Calculated properties

## Si(111) with every top Si atom bearing a single F, etch step (*Si)3Si• + Br2(g) → (*Si)3SiBr + Br(g) (the dangling bond taking Br from Br2), surface area of 1.15 nm² per cell
HSE06-D3(BJ)//r2SCAN+rVV10 results
remark: not checked against measurements
energy of the desorbed gaseous product relative to its adsorbed state: 0.22 eV

## MoI$_{4}$ on Si-terminated Mo$_{5}$Si$_{3}$(110)
detailed balance with unit sticking on RPBE//rev-vdW-DF2 results
remark: the same calculation in rev-vdW-DF2 missed its lab check on binding energies; some starts fell apart, so it may be short-lived
log₁₀ of the desorption rate coefficient in s⁻¹ at 200 °C: 1.1
log₁₀ of the desorption rate coefficient in s⁻¹ at 300 °C: 4.1
log₁₀ of the desorption rate coefficient in s⁻¹ at 400 °C: 6.2

## Pca2₁ Hf$_{0.5}$Zr$_{0.5}$O$_{2}$ with 3.12% Sr on cation sites, compensated by vacancies on 1.56% of O sites, (001) film, ε$_{xx}$ = ε$_{yy}$ = +1%, single SQS cell (Zr$_{16}$Hf$_{15}$SrO$_{63}$)
r2SCAN meta-GGA results
remark: not checked against measurements
ε$_{r}$^S (static, mean): 25.2
ε$_{zz}$^S (static, z along the film normal): 26.6
mean optical dielectric constant: 4.81
long-axis (a) static dielectric constant, strain-clamped: 21.5
clamped static relative permittivity along b: 27.4
static dielectric constant parallel to the polarization axis c at constant strain: 26.6

## amorphous InGaZnO4 of low density (5.53 g/cm³), O atom (bonded to 2 In and 2 Zn; 3.39 Å from the defect) at an O vacancy (charge 0; the missing O was bonded to 2 In and 1 Ga; nearest metals In at 1.9 Å, In at 2.0 Å, Ga at 2.9 Å, Zn at 3.9 Å and Zn at 4.0 Å)
r2SCAN meta-GGA results
remark: such values missed their lab check; a learned potential made the glass
¹⁷O C_Q: 2.94 MHz
electric field gradient asymmetry parameter: 0.76

## elementary step SiH(CH$_{3}$)$_{2}$* + * → Si(CH$_{3}$)$_{2}$* + H* on W(110)
optB88-vdW//rev-vdW-DF2 results
remark: the same calculation in rev-vdW-DF2 missed its lab check
barrier height from the adsorbed reactant to the transition state: 0.18 eV

## ScF$_{3}$(100) slab at its fivefold-coordinated site, reaction Sc* + 3 F* + 2 Ga(NMe2)3(g) → Sc vacancy + ScF(NMe2)2(g) + 2 GaF(NMe2)2(g) at a top Sc atom (originally bonded to 5 F), surface area of 1.62 nm² per cell
rev-vdW-DF2//r2SCAN+rVV10 results
remark: r2SCAN+rVV10 missed its lab check on which materials etch; the vacancy's form may be peculiar to r2SCAN+rVV10
energy change of the overall reaction per etched atom: 6.16 eV

## SiO$_{2}$ (amorphous, surface OH: 4.1 nm⁻²), band of the antisymmetric C-H stretch of CH3 bonded to Si (4 modes per cell) at the reacting site before the step O-H* + O-SiMe2(NMe2)* → (O)2SiMe2* + HNMe2 (earlier: SiMe2(NMe2)2 binds at O-H and loses NMe2 as HNMe2), in-plane cell area of 1.5 nm²
DFT (PBEsol) results
remark: such values missed their lab check in r2SCAN+rVV10; one small patch, and a learned potential made the glass
intensity-weighted band center in the harmonic approximation: 3042 cm-1

## H in-diffusion saddle point at the (100)-oriented Rh surface, between the most favorable site in the first 2.15 Å below the surface and the most favorable one 2.15–4.3 Å down, 1.7 H atoms/nm²
rev-vdW-DF2 results
h_H above the clean-surface top atomic plane: -2.45 angstrom
minimum H–Rh interatomic distance: 1.67 angstrom
atoms-in-molecules (AIM) charge of hydrogen: -0.10 e

## bare Pt(111), full inhibitor layer of 3-hexyne (bound by hexyne → C6H9* + ½ H2), 1.67 nm² cell, 3.0 molecules per nm²
r2SCAN+rVV10 results
work function (WF): 3.57 eV

## alpha-arsenic(III) selenide, In$_{\mathrm{As}}$, Wyckoff position 4e, coordinated by 3 Se at 2.42 Å on average
HSE06 hybrid DFT results
remark: a charge may not be stable; a lower state may be missing
trap level E$_{t}$ − E$_{v}$ (-/2-): 1.93 eV
trap depth E$_{c}$ − E$_{t}$ (-/2-): 0.12 eV

## wurtzite AlN with Cr on 4.17% of the cation sites, stress-free, one quasi-random Al46Cr2N48 cell, single domain
r2SCAN+rVV10 results
remark: this method missed its lab check
piezoelectric charge coefficient (d33): 6.1 pm/V
piezoelectric charge coefficient (d31): -2.4 pm/V
piezoelectric charge coefficient (d15): -2.2 pm/V
effective thin-film piezoelectric constant d33,f, clamped in plane, along c: 4.55 pm/V

## gas-phase reaction InH2(NH2) → InH + NH3
transition-state theory on PBE0-D3(BJ) results
remark: not checked against measurements
log10 of the high-pressure-limit unimolecular rate constant k∞ in s⁻¹ at 200 °C: -8.9
log10 of the high-pressure-limit unimolecular rate constant k∞ in s⁻¹ at 300 °C: -5.0
log10 of the high-pressure-limit unimolecular rate constant k∞ in s⁻¹ at 400 °C: -2.2

## otherwise H-covered Si(001)-2×1, reaction NH3(g) → NH2* + H* (dissociative adsorption; NH2 goes to the Si atom and H to the Ge atom) at the two atoms of one dimer (bare Si and bare Ge), 2.36 nm² cell
ωB97M-V//r2SCAN+rVV10 results
remark: r2SCAN+rVV10 missed its lab check on barriers
barrier height referenced to the adsorbed state: 1.19 eV
relative energy of the transition state (zero = separated reactants): -0.36 eV
backward reaction barrier: 1.85 eV

## regular aluminum-oxygen bond near the interface of amorphous Al$_{2}$O$_{3}$ on amorphous InGa$_{3}$Zn$_{2}$O$_{8}$, 0.8 Å into the amorphous Al2O3 from interface 2, total charge 0, reaction: Al-O + H2 → Al-H + H-O
r2SCAN+rVV10 + transition-state theory with a kT/h prefactor results
remark: one path at one site in one model; not checked against measurements
common logarithm of the forward rate coefficient in s⁻¹, with zero-point correction, at 125 °C: 9.8
common logarithm of the forward rate coefficient in s⁻¹, with zero-point correction, at 400 °C: 11.3

## amorphous InGaO_x (In/Ga = 1/1), In atom (neighbours O at 2.06, 2.11, 2.20, 2.23 and 2.43 Å; nearest metal Ga at 3.08 Å; 2.0 Å from the defect) at an O vacancy (charge +1; the missing O was bonded to 2 In and 1 Ga; nearest metals In at 1.9 Å, In at 2.0 Å, Ga at 2.3 Å, Ga at 3.6 Å and Ga at 3.6 Å)
LAK on r2SCAN geometries results
remark: not checked against measurements; a learned potential made the glass; the isotropic part lacks core polarization; this form is never the stable one in HSE06
isotropic hyperfine parameter a for In-115: 884 MHz
principal hyperfine parameter A$_{ii}$ of ¹¹⁵In (smallest in magnitude): 843 MHz
¹¹⁵In A-tensor principal value (middle by absolute value): 844 MHz
largest-magnitude eigenvalue of the In-115 hyperfine matrix: 965 MHz

## dissociation of adsorbed CHNH into HCN* and H* on Al-terminated Al$_{3}$Ta(110)
harmonic transition-state theory on optB88-vdW//rev-vdW-DF2 results
remark: the same calculation in rev-vdW-DF2 missed its lab check on barriers
log10(k$_{f}$/s⁻¹) at 200 °C: -1.6
log10(k$_{f}$/s⁻¹) at 300 °C: 0.9
log10(k$_{f}$/s⁻¹) at 400 °C: 2.7
log10 of the reverse rate constant in s⁻¹ at 300 °C, per site at unit coverages: 4.3